Simulation summary

Calculations on a (11-20)-oriented surface of Cs2KI3 (space group #164) (film 10.5 angstroms in thickness) with HSE06 yield a calculated band gap of 4.42 eV.
Calculations on a (100)-oriented surface of Li2EuGeS4 (space group #121) (film 13.0 angstroms in thickness) with r2SCAN yield a net moment of 0.88 μB/atom.
Calculations on a (110)-oriented film of WNi2 (roughly 11 Å in thickness, a {111} face of the cubic parent, outermost nickel substituted with cobalt) with PBEsol yield a calculated band gap of 0.00 eV.
Calculations on Rb5AgO2S (space group #123) with HSE06 (remark: doubtful: it includes the strain energy of another functional's geometry) yield an energy of formation of -0.95 eV/atom.
Calculations on a (110)-oriented surface of NbPd (space group #123) (film 9.8 angstroms in thickness) with LDA yield a work function of 4.54 eV.
With PBEsol, we obtain for a niobium atom occupying a tellurium lattice site in Fr4TeO5 (space group #79) (sublattice concentration 1/4) (remark: doubtful: the cell's symmetry or starting geometry may have kept it from a lower structure) a substitution energy of -4.28 eV.
With r2SCAN, we obtain for Zr2TaVNb12 (space group #44) a density of 8.682 g/cm³, a mean distance to the nearest neighbour of 2.816 Å, a lattice constant a of 6.691 Å, a lattice constant b of 9.201 Å, a lattice constant c of 9.501 Å and a mean distance from Ta to its 14 nearest neighbours of 3.076 Å.
With BLYP, we obtain for a neutral yttrium interstitial in Y3ZrO (space group #221) (40-atom supercell, referenced to the pure elements) (remark: doubtful: it includes the strain energy of another functional's geometry) a defect formation energy of 4.23 eV.
With HSE06, we obtain for a (010)-oriented surface of lithium orthoantimonate (Li3SbO4) (space group #13) (film 12.2 angstroms in thickness) an electron affinity of 3.80 eV.
With SevenNet-0 (machine-learned potential), we obtain for CaCuBi (space group Pnma) (remark: without LO-TO splitting) a top optical phonon of 146 cm-1.
With MACE-MPA-0 (machine-learned potential), we obtain for a (110)-oriented surface of RhNi4Al5 (space group #123) (film 6.1 angstroms in thickness) a surface energy of 1.56 J/m2.
With r2SCAN+D3(BJ), we obtain for Pd3NiS8 (space group #166) an energy of formation of -0.31 eV/atom.
Calculations on Fe3AlInSi3 (space group #2) with HSE06 yield an energy of mixing from Fe3Al2Si3 and Fe3In2Si3 in the P-1 structure of -14.16 meV/atom.
Calculations on a neutral molybdenum-site vacancy (site 3 of 4) in Zr4Mo4CN7 (space group #6) (32-atom supercell, referenced to the pure elements) with WC (remark: doubtful: it includes the strain energy of another functional's geometry) yield a defect formation energy of 1.92 eV.
With HSE06, we obtain for the (100) surface of YPd2Zn4 (space group P42/mnm) (11.0 Å film) a density of states within about 0.2 eV of the Fermi level of 0.381 states/eV per atom.
Calculations on La5Ga2 (space group #72) with r2SCAN yield an energy of formation of -0.39 eV/atom.
Calculations on a zinc atom occupying an aluminum lattice site (13-fold site) in β-Mn3Al9Si (sublattice concentration 1/18) with r2SCAN yield a substitution energy of 0.32 eV.
Calculations on a (11-20)-oriented surface of Mo3MnGa2C2 (space group #156) (film 4.5 angstroms in thickness) with PBEsol yield a surface energy of 2.54 J/m2.
Calculations on a nickel atom occupying an iron lattice site in CoFe (space group #187) (sublattice concentration 1/18) with PBEsol (remark: doubtful: it relaxed to a cell whose proportions differ from the given one's by over 8%) yield a substitution energy of -0.41 eV.
Calculations on Ga4Al3N5P2 (space group #8) with HSE06 yield a calculated widest gap near the Fermi level of 0.448 eV and a calculated gap between filled and empty levels of 0.448 eV.
With HSE12s, we obtain for a chromium atom occupying a niobium lattice site in Nb2In (space group #139) (sublattice concentration 1/18) a density of states within about 0.4 eV of the Fermi level of 0.553 states/eV per atom.
Calculations on a (001)-oriented surface of Ba4In2O (space group #141) (film 22.8 angstroms in thickness) with HISS yield a work function of 2.52 eV.
With LDA, we obtain for Ni11AsSi4 (space group #40) (dopants far apart) (remark: doubtful: it includes the strain energy of another functional's geometry) an interaction energy of the pair (negative for attraction) of 0.316 eV.
Calculations on Sn3Ge3Si (space group Cm) with optB88-vdW yield an energy of formation of 0.08 eV/atom.